A C atom (bonded to H and 2 C; one of 5 alike) of intact adsorbed PhSH on surface of dried amorphous SiO2, with exposed Si atoms under strain and 1.4 free OH per square nanometre (θ = 0.69 nm⁻²) was studied in r2SCAN ΔSCF on r2SCAN+rVV10 geometries (remark: not checked against measurements; one small patch, and a learned potential made the glass; the surface is metastable, as it has a lower form), where its core-level C 1s binding-energy shift (relative to C bonded to H and 2 C in gaseous PhSH, a mean over 5 such atoms) equals 0.51 eV, its initial-state part of the C 1s shift (relative to C bonded to H and 2 C in gaseous PhSH, a mean over 5 such atoms) equals 1.14 eV and its final-state (screening) part of the C 1s shift (relative to C bonded to H and 2 C in gaseous PhSH, a mean over 5 such atoms) equals -0.63 eV.
A C atom (bonded to 3 F and C; C-F 1.31 to 1.43 Å, C-C 1.54 Å) of intact adsorbed hexafluoroacetylacetone (enol) on bare monoclinic HfO2(001) (coverage 0.95 per nm²) was studied in HSE06 ΔSCF on r2SCAN+rVV10 geometries (remark: not checked against measurements; the surface is metastable, as it has a lower form; at best metastable, as a reacted form is lower; a bond of the surface opens; less sure, as electrons probably drifted into a level that the hole pulls down), where its C 1s XPS chemical shift vs. gas-phase Hhfac (reference C bound to 3 F and C, heavy-neighbor distances 1.34, 1.34, 1.34 and 1.52 Å) equals -0.87 eV.